r²SCAN gives Sr2AgAs (R-3m) an enthalpy of formation of -0.81 eV per atom.

optB88-vdW predicts that Ru5Ga (Cmmm) (remark: doubtful: it includes the strain energy of another functional's geometry) has an enthalpy of formation of 0.08 eV per atom.

HSEsol+SOC gives SrTaN2 (R-3m) (on the lattice of CaTaN2) a computed energy band gap of 0.00 eV.

r²SCAN gives Zr4CN2 (I4/mmm) a phonon-limited basal-plane resistivity at 300 K of 44.07 micro-ohm cm, a c-axis resistivity due to electron-phonon scattering at 300 K of 40.10 micro-ohm cm, an EPC constant λ of 0.709 and a mean free path of electrons at 300 K of 3.169 nm.

MACE-MPA-0 (machine-learned potential) gives Lu6As2PSb3 (C2/m) (remark: without LO-TO splitting) a top zone-centre optical mode of 251 cm⁻¹.

r2SCAN+D4 predicts that Be3Cd2Zn2S7 (R3m) (at the lattice parameters of Be3Cd2Zn2Se7) has a computed energy band gap of 2.03 eV.

HSE12s gives RuO2 (P42/mnm) (+1.5% uniaxial strain along [100]) a computed energy band gap of 0.00 eV. Measurements on unstrained RuO2 (rutile, P42/mnm) find a band gap of 0 eV (metallic, no gap).

GGA-PBEsol gives AuSn2In (P4/mmm) an elastic constant C33 of 73.59 GPa, an elastic constant C44 of 14.28 GPa, an orientationally averaged unscreened plasma frequency of 8.722 eV, an unscreened plasma energy in the basal plane of 8.650 eV, a c-axis unscreened plasma energy of 8.863 eV and a directionally averaged resistivity–mean free path product of 8.685 10⁻¹⁶ Ω m².